Compound & Symmetry & Functional & Remark & Result \\
\hline
Sr₄AuZn & P4/mmm, #123 & r2SCAN & - & minimum strontium–gold bond distance d_min 3.31 Å; minimum strontium–zinc bond distance d_min 3.35 Å \\
Ca2Au3In4Ge2 & Cmmm & r2SCAN & - & gold 5d occupation number per atom 9.6; barycentre of the filled part of the Au 5d band referenced to the Fermi energy -5.27 eV; indium 5s occupation number per atom 1.2; barycentre of the filled part of the In 5s band referenced to the Fermi energy -5.74 eV; indium 5p occupation number per atom 2.2; barycentre of the filled part of the In 5p band referenced to the Fermi energy -3.48 eV \\
NaDyIn₂Cl₆ & R3, #146 & r²SCAN+rVV10 shifted to the HSE06 gap & 4f levels left out & optical absorption edge at 1 μm⁻¹ (direct transitions only) 4.49 eV; calculated absorption onset relative to the band gap 0.05 eV; optical absorption edge at 10 μm⁻¹ (direct transitions only) 4.61 eV; optical absorption coefficient for vertical transitions at a wavelength of 589 nm 0.00 per μm; theoretical maximum power conversion efficiency of a 0.5 μm thick solar cell from direct absorption 0.0 % \\
La₄PtZn₃ & P4/mmm, #123 & r2SCAN & metallic, and in good metals electrons carry most of the heat & Pugh's ratio B/G 2.72; longitudinal sound velocity vL 3.35 km/s; shear wave velocity 1.67 km/s; average acoustic velocity 1.87 km/s; Debye temperature 188 K; κL,min 0.42 W/(m·K) \\
NaPbInCl₄ & P2₁/m, #11 & r²SCAN+rVV10 & - & avg. Bader vol. (Na) 9.7 Å^3; avg. Bader vol. (Pb) 24.4 Å^3; avg. Bader vol. (In) 33.9 Å^3; avg. Bader vol. (Cl) 33.1 Å^3 \\
HfZrNi₄In₂ & P-6m2, #187 & r2SCAN & - & unsigned quadrupole coupling constant (QCC) of Zr 22.0 MHz; highest ν_NQR(Zr) 6.60 MHz; electric field gradient (EFG) Vzz at indium nuclei 20.3 ×10²¹ V/m²; In-site field-gradient asymmetry parameter 0.00; unsigned quadrupole coupling constant (QCC) of In 379 MHz; highest ν_NQR(In) 63.2 MHz \\
LiSr2Co2N3 & C2/c & r2SCAN & - & electron density-of-states effective mass 7.0 m_0; effective density of states in the conduction band at 300 K 4.6e+20 per cm³; energy offset of the next same-spin conduction band 0.12 eV; effective mass (holes) 1.6 m_0; hole DOS effective mass 5.1 m_0; effective density of states in the valence band at 300 K 2.9e+20 per cm³ \\
Cs₃ZnCl₅ & I4/mcm, #140 & r²SCAN+rVV10 & - & minimum zinc–chlorine bond distance d_min 2.26 Å; minimum cesium–chlorine bond distance d_min 3.40 Å \\
La₂Zn₇Ga & P-4m2, #115 & r2SCAN & - & unsigned quadrupole coupling constant (QCC) of Ga 23.0 MHz; highest ν_NQR(Ga) 11.5 MHz \\
La₄AgGa₁₂ & Im-3m, #229 & r2SCAN & - & formation enthalpy -0.56 eV/atom \\
RbAgH₂Br₄ & I222, #23 & r²SCAN+rVV10 & - & formation enthalpy -0.73 eV/atom \\
YSc₄Mg & P4/mmm, #123 & r2SCAN & - & unscreened Drude plasma frequency ħω_p 2.42 eV; smallest principal value of unscreened ħω_p 1.68 eV; lowest bulk plasmon energy 12.41 eV; LSPR quality factor −ε′/ε″ (λ = 633 nm) 0.20; percentage of solar radiation absorbed by an opaque slab 44 %; daylight transmittance of a 10 nm film 32 % \\
KSrPuO₄ & Cm, #8 & r2SCAN & - & electron band mass 43.00 m_0 \\
V3O4F2 & Pc & r²SCAN+U & - & volume 10.6 A^3/atom \\
Sr₂ZnSbAs & Cmc2₁, #36 & r²SCAN+rVV10 & - & G 28.3 GPa; tensile modulus 68.8 GPa; Poisson ratio 0.22; mass density 4.90 g/cm3; B 39.0 GPa; universal anisotropy 0.27 \\
BaPd₃P₂ & C2/m, #12 & r2SCAN & - & intraband plasma frequency 3.24 eV; root-mean-square Fermi velocity 3.89 ×10⁵ m/s; λ × ρ0 20.2 ×10⁻¹⁶ Ω m²; lowest free-carrier plasma energy 2.06 eV; maximum plasma energy ħω_p 4.28 eV; product of bulk resistivity and mean free path (ρ0λ) along the optimal axis 12.5 ×10⁻¹⁶ Ω m² \\
BaGaH₅ & P2₁, #4 & HSE06 & - & calculated direct band gap 4.52 eV; calculated band-gap energy (incl. SOC) 4.17 eV \\
Nb₃TeBr₄Cl₃ & P3m1, #156 & HSE06 & - & calculated direct band gap 1.59 eV; calculated band-gap energy (incl. SOC) 1.58 eV; calculated SOC-corrected minimum direct gap 1.58 eV \\
TlSbSe₂ & P2₁/m, #11 & r²SCAN+rVV10 & - & elastic constant C44 5.4 GPa; elastic constant C55 9.2 GPa; elastic constant C66 37.5 GPa; elastic constant C15 -0.2 GPa; elastic constant C25 0.0 GPa; elastic constant C35 -2.4 GPa \\
C₁₆H₁₃ClO₂ & P1, #1 & r²SCAN+rVV10 & - & carbon 2p occupation number per atom 2.8; centroid of the occupied C 2p PDOS (E_VBM = 0) -4.42 eV; hydrogen 1s occupation number per atom 0.7; centroid of the occupied H 1s PDOS (E_VBM = 0) -5.46 eV; oxygen 2p occupation number per atom 4.7; centroid of the occupied O 2p PDOS (E_VBM = 0) -3.25 eV \\
NbVMo4 & P4/mmm & r2SCAN & - & real part of the dielectric function at 633 nm 0.78; imaginary relative permittivity (2nk) at 633 nm 27 \\
C₁₇H₁₁Br₂NO₂ & P-1, #2 & r²SCAN+rVV10 & - & ⟨q_Bader⟩(C) 0.17 e; ⟨q_Bader⟩(H) 0.08 e; ⟨q_Bader⟩(O) -1.19 e; ⟨q_Bader⟩(N) -1.31 e; ⟨q_Bader⟩(Br) -0.03 e \\
Ta₃Nb₄Sn & P4/mmm, #123 & r2SCAN & - & absorptive part of the interband relative permittivity at 3 eV 17; absorptive part of the interband relative permittivity at 5 eV 15 \\
h-MnInO₃ & P6₃cm, #185 & r²SCAN+U & - & electron density-of-states effective mass 0.63 m_0; effective density of states in the conduction band at 300 K 1.3e+19 per cm³; energy offset of the next same-spin conduction band 0.00 eV; separation between the spin-up and spin-down conduction band minima 0.61 eV; effective mass (holes) 7.8 m_0; hole DOS effective mass 8.4 m_0 \\